Simulation summary

hexagonal LiPb3SiS4Br3(11-20) surface (P6_3) / DFT (r2SCAN) / γ_surf 0.24 J/m^2
Ca4SnSiO4 (Pmn21) / DFT (r2SCAN) / magnetic moment per atom 0.00 μB per atom
tetragonal V3O7 (I4/mmm) / DFT (r2SCAN) / formation enthalpy -2.53 eV/atom [lab value: V3O7 (C2/c): formation enthalpy -2327.9 kJ/mol (298 K)]
SnGe2 (P-3m1) / DFT (r2SCAN) / average volume per atom 26.9 Å³ per atom